Zn2Ta3O8 (space group C2/m) was studied in LDA, where its near-Fermi-level density of states (DOS, window half-width ≈ 0.4 eV) equals 0.312 states/eV per atom.
La8Pt2Se2TeS3 (space group C2/m) was studied in r2SCAN, where its near-Fermi-level density of states (DOS, window half-width ≈ 0.4 eV) equals 0.668 states/eV per atom.
monoclinic Sr2Ca4SeTe5 (space group C2/m) was studied in HSE06, where its calculated energy gap equals 2.38 eV.
Within LDA, cubic Mn2CuPb (space group F-43m) is found to have a magnetization M of 0.12 μ_B/atom.